Simulation summary

r²SCAN+rVV10 predicts that Au2ScInO4 in #166 has a shear modulus G of 38 GPa and an E-modulus of 106 GPa.
r²SCAN+rVV10 gives KInSe in #63 a bulk modulus B0 of 29 GPa.
HSE06 hybrid DFT predicts that Zn2(NH2)F3 in #4 has a calculated lowest direct bandgap of 5.40 eV, a mass density of 2.73 g cm⁻³ and an energy above the lowest-energy combination of other phases of 26 meV/atom.
band alignment in G0W0 (on r²SCAN's bands) gives the (100) surface of Ba2Bi2O5 in P21/c a G₀W₀ ionization energy (IE) of the lowest-energy facet of 5.79 eV and an electron affinity from one-shot GW of 2.58 eV.
r2SCAN meta-GGA gives Ga3Si6N11 in P-62m a mass density of 3.59 g cm⁻³, an energy above the lowest-energy combination of other phases of 172 meV/atom and a cohesive energy of 5.38 eV atom⁻¹.
r2SCAN meta-GGA predicts that Cu2ZnGeO4 in #12 has a shear modulus G of 56 GPa and an E-modulus of 149 GPa.
r²SCAN+rVV10 predicts that the (100) facet of Be3Se2S in #36 has a valence band maximum below the vacuum level of 6.5 eV.
Experimentally, Bi2S3 (Pnma) has a smallest direct gap of 1.7 eV (electrodeposited film). Experimentally, Bi2S3 (bismuthinite, Pnma) has a density of 6.8 g/cm³. r²SCANh predicts that bismuth sulphide in #166 has a calculated lowest direct bandgap of 1.69 eV, a mass density of 6.25 g cm⁻³ and an energy above the lowest-energy combination of other phases of 33 meV/atom.